Computed values

Q: What does MS2 give for a 2D sheet of Ga8Se5Te2S?
A: The EA is 3.70 eV.

Q: What does PBEsol give for a Sc2InGaN4(110) slab (P4/mmm) (9.0-Å-thick slab)?
A: The EA is 3.81 eV.

Q: What does PBEsol give for the (0001) facet of low quartz (silicon dioxide) (5.5-Å-thick slab)?
A: The EA is 4.83 eV.
Experimentally, SiO2 (phase not stated) has an electron affinity of 0.9 eV.

Q: What does PBE give for a B2NP(11-20) slab (P3m1) (8.6-Å-thick slab)?
A: The EA is 3.90 eV.

Q: What does revPBE+D3(BJ) give for a LiCaGaAs2(11-20) slab (P3m1) (8.3-Å-thick slab)?
A: The EA is 3.30 eV.

Q: What does r2SCAN give for the (10-10) surface of 4H-ZnS (P63mc) (6.7 Å film)?
A: The EA is 3.59 eV.
When ZnS (phase not stated) is measured, the electron affinity is 3.9 eV (300 K).

Q: What does r²SCAN+D3(BJ) give for a sheet of Mo2S3Se (C2/m) (2 layers)?
A: The EA is 4.48 eV.

Task: estimate the PBE result for a CsCNO(010) slab (Pnma) (9.6-Å-thick slab).
Answer: EA 1.14 eV